r²SCAN run on (010)-oriented NbPtSi surface (No. 62), film 7.6 angstroms in thickness finished: DOS near EF (about ±0.2 eV) = 0.809 states/eV per atom
HSE run on WRh2Co, (100) film, about 8 Å thick ({0001} on the underlying hexagonal axes), with Ir for the outermost Co finished: DOS near EF (about ±0.2 eV) = 0.326 states/eV per atom, DOS spin polarization near EF = -10.54 %, max. atomic spin moment ms = 2.057 μ_B
vdW-DF2 run on (100)-oriented CaMgCu surface (No. 57), film 5.7 angstroms in thickness finished: DOS near EF (about ±0.2 eV) = 0.701 states/eV per atom
DFT-LDA run on (100)-oriented CaScSb surface (No. 139), film 8.9 angstroms in thickness finished: DOS near EF (about ±0.2 eV) = 1.293 states/eV per atom
r²SCAN run on (10-10)-oriented CoPd surface (No. 164), film 9.1 angstroms in thickness finished: DOS near EF (about ±0.2 eV) = 0.993 states/eV per atom, DOS spin polarization near EF = -61.21 %, max. atomic spin moment ms = 2.164 μ_B
BEEF-vdW run on La3PAs2 (Immm), (001) surface, 12.9 Å film finished: DOS near EF (about ±0.2 eV) = 0.206 states/eV per atom
DFT-LDA run on SrMgGe3 (No. 63) finished: DOS near EF (about ±0.2 eV) = 0.331 states/eV per atom
DFT-LDA run on CaAuBi (F-43m), (110) surface, 19.4 Å film finished: DOS near EF (about ±0.2 eV) = 0.143 states/eV per atom